DFT results

When As incorporated on the Se sublattice (next to 1 Mn and 2 Pt) in a sheet of manganese platinum selenide (MnPt2Se6) (1 in every 18 substituted) is calculated with r2SCAN meta-GGA, the substitution energy is 1.13 eV.
We ran TM on In substituting for Sn in a sheet of HfSn2S6 (1 in 8) and found that its work function is 6.92 eV.
We ran HSE06 hybrid DFT on a (10-11)-oriented surface of Y-Rh-Au compound Y4Rh2Au (R-3m) (12.4 Å thick film) and found that its calculated band gap is 0.00 eV.
When a neutral Si-site vacancy (site 1 of 6) in Si6Ge5Sn (Pm) (24-site supercell) is calculated with DFT (PBEsol), the calculated gap between filled and empty levels is 0.000 eV.